DFT results

1. Ti6CuAl5 in Cmmm: LAK density of states within about 0.4 eV of the Fermi level 0.832 states/eV per atom
2. LaAg2Sn2 in I4/mmm, neutral Sn-on-Ag antisite, 25-atom cell: HISS density of states within about 0.4 eV of the Fermi level 0.277 states/eV per atom
3. VW$_2$ in I4/mmm, No. 139, point defect $\mathrm{Mn_{V}}$, 1/9 substitution: r2SCAN lattice constant a 3.101 Å, lattice constant c 9.270 Å, mean distance from the doped site to its 8 nearest neighbours 2.650 Å, change in volume per atom -0.396 %
4. BiSbSeTe2 in Cm, sheet, 1 layer: rev-vdW-DF2 computed smallest direct gap 1.078 eV
5. Zn$_2$GaPN$_4$(100) slab in I$\bar{4}$, No. 82, 8.9 Å thick: HSEsol electron affinity 5.14 eV
6. YNi$_6$Ge$_6$(10$\bar{1}$1) slab in P6/mmm, No. 191, 3.8 Å thick: HISS work function 4.44 eV
7. InGa$_6$As$_7$ in Cm, No. 8, neutral point defect $\mathrm{Va_{Ga}}$ (site 5 of 6), 42-atom simulation cell: r²SCAN+D4 (remark: doubtful: the moment doesn't fit the electron count, so bands are partly filled on this k-mesh) net spin moment of the cell 1.667 μB, largest spin moment on one atom 0.229 μB
8. Hf$_4$VN$_4$ in I4/m, No. 87: r2SCAN formation energy -1.60 eV/atom